YNi4Sn [Cmmm, No. 65] | r2SCAN | formation energy: -0.36 eV/atom